First-principles data

We ran transition-state theory on r²SCAN+rVV10 on one H2O molecule in regular-density glassy SiO2 (structure created by bond switching) (remark: not checked against measurements; the glass is a bond-switching model; uncertain by an order of magnitude or more; a real film may be far more permeable; in some cells a lower path may be missing) and found that its log10 of the permeability in mol/(m s Pa) (dilute gas, 200 °C, median over 5 cells) is -17.3, its log10 of the permeability in mol/(m s Pa) (dilute gas, 400 °C, median over 5 cells) is -16.7 and its log10 of the permeability in mol/(m s Pa) (dilute gas, 900 °C, median over 5 cells) is -15.9.
When the reaction [C5H7O2]* + Mo(PhEt)2 → [C5H7O2]Mo(PhEt)* + PhEt (Mo(PhEt)2 = bis(ethylbenzene)molybdenum) at a full inhibitor layer of acetylacetone (enol) (bound by Hacac + OH* → C5H7O2* + H2O; 3.6 per nm²) on amorphous Al2O3 surface with an OH density of 7.2 nm⁻² (supercell area of 1.11 nm²) is calculated with optB88-vdW//r²SCAN+rVV10 (remark: not checked against measurements; crowded by its periodic images; from a constrained structure, not a true saddle; one patch of a glass that a learned potential made; the slab has a lower form; the top may be a constrained point on the way into the layer; the true top may be higher), the activation barrier (from the adsorbed state) is 2.41 eV.